Calculated properties

RhTaP (#62), (010) surface plane, d_slab = 3.7 Å
functional: PBEsol
electron work function: 4.7 eV

PtRu5 (#187), (11-20) surface plane, d_slab = 8.1 Å
functional: OFR2
electron work function: 4.6 eV